{"formula": "rhombohedral LaAlO3", "sg": "R-3c", "case": "Zr on La's site", "xc": "r2SCAN meta-GGA", "remark": "this charge state isn't settled", "Bader charge of the Zr atom (defect charge -1) [e]": 1.96}
{"formula": "ordered In₀.₂₅Al₀.₇₅P", "sg": "P-43m", "case": "Na_Al, ordered alloy", "xc": "r²SCAN with HSE06 band edges", "highest stable charge [e]": 1, "lowest stable charge [e]": -2}
{"formula": "cluster of 4 Mg atoms on a 4H-SiC(0001) surface whose top-layer Si atoms are each terminated by a single H", "case": "before reaction with the surface", "xc": "rev-vdW-DF2", "remark": "the same calculation in r2SCAN+rVV10 missed its lab check; a larger cell may hold a lower, longer shape; the flat form may be barely stable, or a saddle", "energy of the heaped or upright form less the flat-lying form [eV]": -0.30}
{"formula": "the gas-phase protolysis WH(O)F3 + H2 → WH2(O)F2 + HF", "xc": "ωB97X-D3(BJ)", "W-H distance (new bond in the first product) [Å]": 1.69, "W-H Mayer bond order (new bond in the first product)": 0.95, "Hirshfeld charge on the W in the first product [e]": 0.80, "H-F distance (new bond in the second product) [Å]": 0.93, "H-F Mayer bond order (new bond in the second product)": 0.97}
{"formula": "the first intermediate in the aqueous cleavage of the Si-O bond of SiF3-OGa(OH)2(H2O) (a cluster model of a silicate of Ga) by OH⁻", "case": "3 further explicit waters, etchant at 1 mol/L, associative path; at this point: adduct", "xc": "B3LYP-D4/C-PCM", "Si-O distance (bond to the leaving group) [Å]": 1.602}
{"formula": "β-Si₃N₄(0001) surface terminated with 6.0 NH₂ and 6.0 NH per nm²", "case": "band of the free N-H stretch of hydrogen-bonded NH2 bonded to Si (the higher in wavenumber of 2 such; one mode per cell) at the reacting site after the step N-HfCl(NH2)2* + NH3 → N-Hf(NH2)3* + HCl (earlier: HfCl4 binds at N-H and loses Cl as HCl, then NH3 replaces the grafted group's Cl with NH2, releasing HCl (twice)), A_cell = 1.5 nm²", "xc": "DFT (PBEsol)", "remark": "not checked against measurements; the product may have lower forms", "infrared intensity (per cell, field normal to the surface) [km/mol]": 0.3}
{"formula": "reaction of adsorbed Cp with adsorbed atomic O to form adsorbed cyclo[CCHCHCHCH] and adsorbed OH on Cu(111)", "xc": "r²SCAN+rVV10//rev-vdW-DF2", "remark": "the same calculation in rev-vdW-DF2 missed its lab check", "activation barrier from the separately adsorbed reactants [eV]": 1.18}
{"formula": "Ti_2/ML-MoSe₂ (ML = monolayer)", "case": "minimum-energy surface-parallel geometry", "xc": "r²SCAN+rVV10", "shortest Ti-Ti distance within the cluster [Å]": 2.91, "shortest distance to a surface Se atom [Å]": 2.39, "net Bader charge on the cluster [e]": 1.81, "net Hirshfeld spin moment on the cluster [μB]": 0.5, "adhesion energy against the free cluster frozen in this shape (positive if bound) [eV]": 3.52}
{"formula": "m-hafnium dioxide", "case": "S_O-Ti_Hf complex, charge +4, at a 3-fold site of O, C1 symmetry, local vibrational mode: the 2nd highest of 2, mainly a stretch of O-S", "xc": "r2SCAN meta-GGA", "remark": "may lie within the host's longitudinal optical band", "share of the mode's kinetic energy (on an O 1.60 Å from the defect's S)": 0.62, "share of the mode's kinetic energy (on the defect's S)": 0.26}
{"formula": "Ni at the coincidence interface of Mo(110) with TiN(001)", "case": "one solute atom per 0.84 nm², matched at 12:10 surface cells, rotated by 26.2°, TiN strained by -1.9% and -4.1%", "xc": "r2SCAN meta-GGA", "remark": "this method missed its lab check; an idealized interface, with no sites tried inside the TiN; the fracture surfaces are metastable", "Rice-Wang change in the work of separation per solute atom (negative if embrittling) (solute on the TiN fracture surface) [eV]": 3.14, "change in the work of separation per area (solute on the TiN fracture surface) [J/m²]": 0.60}
{"formula": "homogeneous gas reaction in which MoBr₄ oxidatively adds CH₃CH₂I to afford Mo(C₂H₅)Br₄I", "xc": "PW6B95-D3(BJ)//ωB97X-D3(BJ) (ωB97X-V for some structures)", "remark": "the same calculation in ωB97M-V missed its lab check on activation energies; spin-contaminated; backside and radical paths weren't searched", "activation enthalpy at 298 K (from separated reactants, singlet path) [kJ/mol]": 134.5}
{"formula": "gas-phase ligand exchange Co(Me-amd)2 + AlCl3 → Co(Me-amd)Cl + Al(Me-amd)Cl2", "case": "Me-amd: N,N'-dimethylacetamidinate", "xc": "collision theory for hard spheres 5 Å across", "remark": "not checked against measurements; no saddle was found, and the real rate may be far lower; the pair may be trapped as a complex", "log10 of an upper bound on the rate constant in cm³ molecule⁻¹ s⁻¹ (100 °C, high-pressure limit)": -9.6, "log10 of an upper bound on the rate constant in cm³ molecule⁻¹ s⁻¹ (200 °C, high-pressure limit)": -9.6, "log10 of an upper bound on the rate constant in cm³ molecule⁻¹ s⁻¹ (300 °C, high-pressure limit)": -9.5, "log10 of an upper bound on the rate constant in cm³ molecule⁻¹ s⁻¹ (400 °C, high-pressure limit)": -9.5}